InP (F-43m) with Zr on 3.12% of the In sites (6.1×10²⁰ cm⁻³), periodic array of neutral dopants, at the undoped r2SCAN+rVV10 lattice, site symmetry -42m, no spin-orbit coupling by r²SCAN (remark: not checked against measurements; another form is close in energy, and other methods may prefer it; dopant states pin the Fermi level, so the carrier count is an estimate) => first moment of the lowest majority-spin Zr d conduction-band level above the VBM 1.35 eV, bottom of the lowest majority-spin Zr d level in the conduction band, above the valence band edge 1.28 eV, E_top − E_VBM of the lowest majority-spin Zr d resonance in the conduction band 1.41 eV, occupancy f of the lowest Zr-d level in the CB (majority spin) 95 %, localization on Zr of the lowest majority-spin Zr d level in the CB 63 %